Formula & Symmetry & System & Method & Result \\
\hline
Sc₂C₃N₆ & R-3c & external pressure of 2.5 GPa & PET-OMAD-S (machine-learned potential) & mean atomic volume 12.9 Å³ per atom \\
Cs₂InF₅ & P4/mmm & - & DD-RSH-CAM & calculated lowest direct band-gap energy E_dir 11.15 eV \\